{"formula": "DyNa2O6Re", "sg": "P2_1/c", "xc": "HSE06", "remark": "4f levels left out", "calculated band gap [eV]": 3.14}
{"formula": "CdCl2H4I2O", "sg": "C2/m", "xc": "r²SCAN+rVV10", "calculated band gap [eV]": 2.56}